Formula & Case & Method & Remark & Result \\
\hline
amorphous InGaZnO4 (cooled at 3 K/ps) & Ga atom (bonded to 4 O; 3.27 Å from the defect) at an O vacancy holding one H (charge +1; as H on metal; the missing O was bonded to 2 Ga and 1 Zn; nearest metals Ga at 1.8 Å, Ga at 2.0 Å, Zn at 2.7 Å, Zn at 2.9 Å and Zn at 3.2 Å) & HSE06 on r2SCAN geometries & such values missed their lab check; a learned potential made the glass & nuclear quadrupole coupling constant C_Q of ⁷¹Ga 15.3 MHz \\
amorphous In-Ga-Zn oxide (In:Ga:Zn = 3:1:1) & Ga atom (bonded to 4 O; 2.91 Å from the defect) at interstitial H (charge -1; as a hydroxyl; nearest metals Ga at 2.3 Å, In at 2.5 Å, In at 2.5 Å, In at 2.8 Å and Ga at 2.9 Å) & LAK on r2SCAN geometries & such values missed their lab check; a learned potential made the glass; it may ionize in a larger cell; metals trap two of the electrons, and in HSE06 such forms are almost never as stable as charge +1; includes a lasting rearrangement of the glass; the sign means little, as η is near 1 & nuclear quadrupole coupling constant C_Q of ⁷¹Ga -15.2 MHz \\
atomistic model 3 of SiO2 on the (001) surface of silicon & Si atom (bonded to 1 O at 1.64 Å and 3 Si at 2.33 to 2.35 Å; 2.9 Å from the defect's centre; 2.4 Å into the Si from the interface) at a regular Si-Si bond with added F (charge 0; spin moment 1 μB; 0.5 Å into the Si from the interface) in a stack & PBEsol ΔSCF on HSE06 geometries & atoms' shifts narrowly missed their lab check; one small model of the interface; the passivant doesn't stay bonded at the defect; the named bond stays whole, and another breaks; the frozen core made Si's shifts 12% too large in test molecules & initial-state contribution to the Si 2p core-level shift relative to the mean line position inside the defect-free Si 0.13 eV; ΔBE(Si 2p), final-state term, w.r.t. mean line inside defect-free Si 0.36 eV \\
reaction Si(CH3)(OCH(CH2N(CH3)2)(CH3))* → SiOCH(CH2N(CH3)2)(CH3)* + CH3* on Ni(111) & - & rev-vdW-DF2 & - & d_TS(C-Si), breaking bond 2.61 Å; modulus of the imaginary harmonic frequency of the transition structure on a rigid slab 116 cm^-1; net atomic Bader charges summed over the adsorbate in the transition state 0.50 e; zero-point energy correction to the forward activation energy -0.03 eV \\